First-principles data

When Cs<sub>2</sub>CuAlCl<sub>6</sub> (P-1) is calculated with HSE, the formation energy per atom is -1.73 eV/atom. We ran r²SCAN on ordered Hg<sub>0.25</sub>Zn<sub>0.75</sub>P<sub>2</sub> (Pc) and found that its mass per unit volume is 4.37 g/cm^3, its E<sub>hull</sub> (compound itself excluded from the hull) is 2 meV per atom and its cohesive energy of the solid is 2.92 eV/atom. We ran r²SCAN on CrNbO (P4/nmm) and found that its magnetic moment is 0.00 μB per atom. When Li<sub>3</sub>Mg<sub>2</sub>Cr<sub>3</sub>Si<sub>4</sub>O<sub>16</sub> (C2/m) is calculated with r²SCAN+U, the bulk elastic modulus is 178 GPa. When Lu<sub>7</sub>ZrNiCuGe<sub>6</sub> (P-1) is calculated with r²SCAN, the formation energy per atom is -0.75 eV/atom. When Rb2In6WMo23Se10S14 (Pm) is calculated with r²SCAN+rVV10, the mass per unit volume is 6.23 g/cm^3, the E<sub>hull</sub> (compound itself excluded from the hull) is 44 meV per atom and the cohesive energy of the solid is 4.81 eV/atom. We ran r²SCAN on KRh<sub>2</sub>GeAs (Cmcm) and found that its bulk elastic modulus is 45 GPa. We ran r²SCAN on the (100) surface of ZrZn11 (I41/amd) and found that its r2SCAN E<sub>ads</sub>(N<sub>2</sub>, molecular) is -0.13 eV.